Simulation summary

## Ho$_{2}$Cu(SO$_{4}$)$_{2}$(TeO$_{3}$)$_{2}$ (#2)
r²SCAN and HSE06 results
static dielectric constant: 9.2